Computed values

Formula	System	Functional	Remark	Mean initial-state ΔE_B(O 1s) relative to the same atoms with no defect [eV]
amorphous In-Ga oxide (In:Ga = 2:1)	16 O atoms (those within 4 Å of the defect) at an O vacancy holding one H (charge +1; as H on metal; the missing O was bonded to 4 In; nearest metals In at 2.1 Å, In at 2.1 Å, In at 2.4 Å, In at 2.5 Å and Ga at 3.4 Å)	DFT-r2SCAN	not checked against measurements; a learned potential made the glass; without the cell's charged background, about 0.2 eV higher per unit of positive charge	0.16